Computed values

defect complex of N_O and F near the interface of amorphous SiO2 on amorphous InGaZnO4, d_int = 6.5 Å (in a-InGaZnO4, from interface #1) | HSE06 (remark: one site in one model; its depth differs with its charge; not checked against measurements) | detachment energy of fluorine as a free atom, with the charge state staying at -1 2.66 eV | binding energy Eb referenced to an isolated F atom, positive for a bound state, for the Fermi level at the conduction band minimum of amorphous InGaZnO4 3.66 eV